{"compound": "scandium iridium boride Sc3IrB7", "space_group": "Cmcm", "method": "r²SCAN", "volume-normalized absorption cross section of a small nanosphere in water (400–700 nm) [μm²/μm³]": 13, "volume-normalized absorption cross section of a small nanosphere in water (700–1350 nm) [μm²/μm³]": 6.9}